Computed values

Q: What does r²SCAN+rVV10 give for a top Ni atom (originally bonded to 5 O) carrying 2 Cl and 2 CO (the surface has 2 H on its O atoms) on (100)-oriented NiO with a clean surface (in-plane supercell area: 1.38 nm2) (remark: a state may be metastable; another spin state is close in energy; electrons also move or pair)?
A: The atomic charge of Ni from Bader analysis is 0.86 e, the combined Bader charge of the ligands is -1.58 e, the distance the Ni atom is displaced outwards is 2.26 Å, the shortest Ni-surface bond distance, d_min is 2.13 Å and the number of bonds still linking the Ni atom to the surface is 1.